DFT results

crystal, space group, theory, remark, theoretical E_gap [eV]
Sc3AlN4, I4/mmm, TASK, "doubtful: the run may have ended in a false, metastable or unconverged electronic or spin state", 1.24